bare TiO₂-terminated tetragonal SrTiO₃(001), etch step CF4(g) → CF2 (on 1 O) + 2 F (each on 1 Ti) (CF4 breaking its C-F bond), lateral cell area of 1.21 nm² | r2SCAN+rVV10 | F-C distance at the transition state (a bond that the reaction breaks) 1.52 Å | lower bound on the transition state's imaginary frequency 389 cm-1